Simulation summary

At the DFT-PBE level, Li$_{2}$GeWO$_{6}$ (space group R$\bar{3}$, rhombohedral) shows a V/N of 9.8 Å^3/atom. At the DFT (LDA) level, Sc$_{3}$GaN$_{4}$ (scandium gallium nitride) (space group P6$_{3}$mc, hexagonal) (remark: doubtful: it includes the strain energy of another functional's geometry) shows a heat of formation of -1.76 eV/atom. At the DFT (LDA) level, 1T-hafnium diselenide shows a lowest Γ-point phonon frequency excluding acoustic modes (imaginary reported as negative) of 95.59 1/cm. According to DFT (r2SCAN), an atomically thin sheet of ZnPd$_{5}$Br$_{2}$ (zinc palladium bromide) has an electronic density of states near the Fermi level (within about 0.2 eV) of 0.785 states/eV per atom. According to DFT (r2SCAN), ScInGa$_{2}$O$_{6}$ (scandium indium gallium oxide) (space group P$\bar{3}$m1, trigonal) (remark: doubtful: it includes the strain energy of another functional's geometry) has a heat of formation of -2.45 eV/atom. According to AM05, intermetallic TiPtAl$_{2}$ (space group Fm$\bar{3}$m, cubic) has an electronic density of states near the Fermi level (within about 0.2 eV) of 0.847 states/eV per atom, a mean Fermi velocity ⟨v$_{F}$⟩ of 2.482 10⁵ m/s, a spin polarization near the Fermi level of 46.06 % and a largest atomic spin magnetic moment of 1.277 Bohr magnetons. At the rVV10 level, PdTe2 (space group P-3m1) (at 6 GPa) shows an electronic density of states near the Fermi level (within about 0.2 eV) of 0.508 states/eV per atom and a mean Fermi velocity ⟨v$_{F}$⟩ of 6.864 10⁵ m/s. At the DFT (r2SCAN) level, NiAs$_{2}$ (nickel diarsenide) (space group Fm$\bar{3}$m, cubic) (+1.5% strain applied along the [110] axis) shows an electronic density of states near the Fermi level (within about 0.2 eV) of 0.285 states/eV per atom, a mean Fermi velocity ⟨v$_{F}$⟩ of 5.507 10⁵ m/s, an energy relative to the unstrained structure of 0.808 meV/atom and a uniaxial tensile stress (negative in compression) of 1.059 GPa. According to DFT-PBE, intermetallic In$_{3}$Al (space group P4/mmm, tetragonal) has a calculated band-gap energy of 0.00 eV. According to LDA (VWN), Zn$_{2}$SSe (space group P3m1, trigonal) has a harmonic average of the effective mass of holes over crystal directions of 0.281 m0. At the DFT-PBEsol level, Ir$_{6}$GeAs (space group R$\bar{3}$m, rhombohedral) shows a V/N of 14.7 Å^3/atom. According to DFT (r2SCAN), Ga$_{5}$AlN$_{6}$ (gallium aluminum nitride) (space group P3m1, trigonal) has a V/N of 11.2 Å^3/atom. At the DFT-PBEsol level, AgBiNb$_{2}$O$_{6}$ (silver bismuth niobium oxide) (space group Pmm2, orthorhombic) (in the AuBiNb$_{2}$O$_{6}$ lattice) shows a mean distance to the closest neighbouring atom of 2.047 Å and a ⟨d⟩ from the Ag site to its 16 NNs of 2.990 Å. According to DFT-PBEsol, Si4CGe3 (space group Amm2) has a heat of formation of 0.26 eV/atom. At the DFT-PBE level, HfZr$_{2}$VN$_{4}$ (hafnium zirconium vanadium nitride) (space group Pmm2, orthorhombic) (-1.2% strain applied along the [010] axis) shows a largest Hf–ligand distance in the first coordination shell of 2.255 Å and a mean ε$_{trans}$ of 0.204 %. At the HSE03 level, an atomically thin sheet of Au$_{2}$SO$_{4}$ (gold(I) sulfate) shows a valence band maximum below the vacuum level of 6.47 eV. At the DFT-PBE level, Ta6RuCo6Ga16 (space group Fm-3m) shows a cell length a of 11.87 Å. According to DFT-PBE, intermetallic InAuNiSn (space group P3m1, trigonal) has an electronic density of states near the Fermi level (within about 0.2 eV) of 0.533 states/eV per atom, a mean Fermi velocity ⟨v$_{F}$⟩ of 7.323 10⁵ m/s, an intraband plasma frequency ω$_{p}$ (isotropic average) of 6.691 eV, a free-carrier plasma energy in the ab plane of 7.416 eV, a c-axis unscreened plasma energy of 4.933 eV and a bulk resistivity × MFP, directional mean of 9.398 10⁻¹⁶ Ω m². At the PBE+U level, K$_{3}$CrF$_{7}$ (potassium chromium fluoride) (space group P4/mbm, tetragonal) shows a cell length a of 8.046 Å and a lattice constant c of 5.663 Å. According to hybrid DFT (HSE06), Zn$_{2}$As$_{2}$O$_{7}$ (zinc pyroarsenate) (space group C2/m, monoclinic) has a calculated band-gap energy of 4.04 eV. At the DFT (r2SCAN) level, Y$_{2}$TaNbO$_{8}$ (yttrium tantalum niobium oxide) (space group C2, monoclinic) (+3% strain applied along the [010] axis) shows a calculated smallest direct gap of 4.413 eV. According to DFT-PBEsol, Zn$_{3}$NCl$_{3}$ (space group Pm$\bar{3}$m, cubic) (remark: doubtful) has an electronic density of states near the Fermi level (within about 0.2 eV) of 0.028 states/eV per atom. According to SCAN, Sr$_{2}$TiNbO$_{6}$ (strontium titanium niobium oxide) (space group P4/mmm, tetragonal) (under +1.5% shear between [110] and [001]) has a calculated band-gap energy of 0.00 eV. According to DFT-PBEsol, Hf$_{3}$ZrS$_{8}$ (hafnium zirconium sulfide) (space group Cmmm, orthorhombic) has a heat of formation of -1.31 eV/atom. According to WC, intermetallic Ag$_{2}$Cd (space group I4/mmm, tetragonal) (ε$_{biax}$ = -0.75% in the (001) plane) has an electronic density of states near the Fermi level (within about 0.2 eV) of 0.286 states/eV per atom. According to PBE+U, Cs$_{2}$VMo$_{3}$O$_{12}$ (cesium vanadium molybdenum oxide) (space group C2, monoclinic) has a cell length a of 12.29 Å, a b of 7.585 Å, a lattice constant c of 7.170 Å and a ∠(a, c) of the conventional cell of 122.5 degrees. According to GW (G₀W₀@PBE), ZrSnSSe$_{3}$ (space group P3m1, trigonal) has a calculated band-gap energy of 1.24 eV. At the PET-OMat-S (machine-learned potential) level, Ta$_{10}$Ge$_{3}$Si$_{3}$ (space group Fmm2, orthorhombic) (remark: without LO-TO splitting) shows a highest Γ-point phonon frequency of 381 1/cm. At the PBE+U level, In$_{6}$CrSn$_{2}$O$_{9}$ (indium chromium tin oxide) (space group Fm$\bar{3}$m, cubic) shows a largest atomic spin magnetic moment of 3.960 Bohr magnetons. According to DFT (r2SCAN), Bi$_{3}$SbS$_{6}$ (space group R3m, rhombohedral) has a harmonic average of the effective mass of holes over crystal directions of 0.349 m0. According to DFT (r2SCAN), CsKCr$_{2}$F$_{8}$ (cesium potassium chromium fluoride) (space group P4/nmm, tetragonal) has a magnetization M of 0.00 Bohr magnetons per atom. At the SevenNet-l3i5 (machine-learned potential) level, intermetallic TaNb$_{2}$WRu$_{2}$ (space group P4mm, tetragonal) shows a V/N of 16.5 Å^3/atom.